hydrolysis of the In–Sb bond in the InSb cluster model In(OH)2(H2O)-SbH2 by H2O in aqueous solution, +3 explicit H2O, pure H2O, hydrolysis by ωB97M-V/SMD//B3LYP-D4 (remark: this method missed its lab check; no saddle was found, so a constrained structure stands in for it; includes the metal's uptake of water; the metal may hold too few waters) -> Gibbs free energy of TS2 (In–Sb bond cleavage) relative to the separated reactants at 25 °C 69.9 kJ/mol
cleavage of the Si–O bond in Si(OH)3-OH by aqueous HF, explicit solvation by 3 further H2O, 1 mol dm⁻³ etchant, by an associative mechanism by PBE0-D3(BJ)/SMD//B3LYP-D4 (remark: this method missed its lab check; in ωB97M-V/SMD it lies below a neighboring minimum, so is no barrier from that side) -> G(TS2) − G(separated reactants) for H transfer at 25 °C 28.2 kJ/mol
HF2⁻-induced Si–C bond scission in SiF3–CH3 (low-k OSG cluster model) in aqueous solution, explicit solvation by 2 further H2O, 1 mol dm⁻³ etchant, by an associative mechanism by r2SCAN-D4/SMD//B3LYP-D4 (remark: this method missed its lab check; in ωB97M-V/SMD it lies below a neighboring minimum, so is no barrier from that side) -> ΔG_TS2 (Si-F bond forming + H transfer, T = 25 °C, relative to the free reactants) 33.5 kJ/mol
aqueous reaction SiF3-NHSiH3 + F⁻ + NH4⁺ (Si–N cleavage, silicon nitride cluster model), reactants plus 3 explicit H2O, preformed etchant complex conc. 1 M, associative mechanism by ωB97M-V/C-PCM//B3LYP-D4 (remark: this method missed its lab check; in ωB97M-V/SMD it lies below a neighboring minimum, so is no barrier from that side) -> relative free energy of TS2 at 25 °C (Si-O bond formation, separated reactants taken as zero) 3.2 kJ/mol, fourth transition-state free energy with respect to infinitely separated reactants (2 hydrogen transfers, 25 °C) -29.7 kJ/mol
the aqueous cleavage of the Si-N bond of Si(NH2)2-NH in the ring Si(NH2)2NH(SiH2NH)3 (a cluster model of silicon nitride) by HF, 3 further explicit waters, etchant at 1 mol/L, associative path by r2SCAN-D4/SMD//B3LYP-D4 (remark: this method missed its lab check; in ωB97M-V/SMD it lies below a neighboring minimum, so is no barrier from that side) -> Gibbs free energy of TS2 (2 H transfers) relative to the separated reactants at 25 °C -6.6 kJ/mol, Gibbs free energy of the fourth transition state (Si-N bond cleavage) relative to the separated reactants at 25 °C 1.8 kJ/mol
aqueous cleavage of the Ge-O bond of Ge(OH)3-OH by H2O2 (keeping its O-O bond), explicit solvation by 3 further H2O, 1 mol dm⁻³ etchant, by an associative mechanism by r2SCAN-D4/SMD//B3LYP-D4 (remark: this method missed its lab check; in ωB97M-V/SMD it lies below a neighboring minimum, so is no barrier from that side) -> G(TS2) − G(separated reactants) for H transfer at 25 °C 28.2 kJ/mol
oxidative attack of H2O2 on the Si–Si bond of SiF3–SiH3 (a cluster representing silicon) in water, stepwise oxidation mechanism, 3 additional explicit waters, etchant concentration 1 mol/L by ωB97M-V/SMD//B3LYP-D4 (remark: this method missed its lab check; in ωB97M-V/SMD it lies below a neighboring minimum, so is no barrier from that side) -> G(TS2) − G(separated reactants) for H transfer at 25 °C 30.1 kJ/mol
aqueous-phase scission of the silicon–germanium bond in SiH2(GeH3)-GeH3 (a molecular model for SiGe) by the HF2⁻ ion, explicit solvation by 3 further H2O, 1 mol dm⁻³ etchant, by an associative mechanism by DLPNO-CCSD(T)/CBS//B3LYP-D4 plus ωB97M-V/SMD solvation (remark: this method missed its lab check; no saddle was found, so a constrained structure stands in for it) -> Gibbs free energy of TS2 (Si–Ge bond cleavage) relative to the separated reactants at 25 °C 83.2 kJ/mol
the aqueous cleavage of the Si-C bond of Si(CH3)2(OH)-CH3 (a cluster model of a low-k organosilicate) by water, 3 further explicit waters, in pure water, dissociative path by ωB97M-V/C-PCM//B3LYP-D4 (remark: this method missed its lab check; no saddle was found, so a constrained structure stands in for it) -> ΔG‡ of TS2 measured from the separated reactants at 25 °C (Si–O formation with 3 H transfers) 119.3 kJ/mol
aqueous etching reaction in which HF acts with ethanoic acid to split the Si–N bond of Si(NH2)3-N(SiH3)2 (a model cluster for Si3N4), reactants plus 3 explicit H2O, preformed etchant complex conc. 1 M, associative mechanism by PBE0-D3(BJ)/SMD//B3LYP-D4 (remark: this method missed its lab check; in ωB97M-V/SMD it lies below a neighboring minimum, so is no barrier from that side) -> G(TS2) − G(separated reactants) for H transfer at 25 °C -51.8 kJ/mol, relative Gibbs energy of TS4 (hydrogen transfer, 25 °C, separated reactants taken as zero) -57.4 kJ/mol
the aqueous oxidation of the Ge-Si bond of GeH(GeH3)(SiH3)-SiH3 (a cluster model of SiGe) by HO2⁻, 3 further explicit waters, etchant at 1 mol/L, multistep oxidation by LC-ωPBE-D3(BJ)/SMD//B3LYP-D4 (remark: this method missed its lab check; no saddle was found, so a constrained structure stands in for it) -> Gibbs free energy of TS2 (Ge–Si bond cleavage) relative to the separated reactants at 25 °C 43.0 kJ/mol
Si(SiH3)F2-SiH3 + HF2⁻ + NH4⁺ (aqueous Si–Si cleavage, Si cluster model), reactants plus 3 explicit H2O, preformed etchant complex conc. 1 M, associative mechanism by LC-ωPBE-D3(BJ)/SMD//B3LYP-D4 (remark: this method missed its lab check; no saddle was found, so a constrained structure stands in for it) -> ΔG(TS2, Si–Si cleavage) vs. separated reactants at 25 °C 81.9 kJ/mol, free energy of the third transition state (Si–F bond forming, hydrogen transfer) with respect to the isolated reactants at 25 °C 85.4 kJ/mol